Calculated properties

At the r2SCAN level, Hf3Cu4Si4 (Immm) shows an E_form of -0.52 eV/atom.

According to r2SCAN, In15GaSn4 (P4/mmm) has a dNN(In–Ga) of 3.20 Å, a shortest In–In bond length of 3.20 Å and a dNN(In–Sn) of 3.28 Å.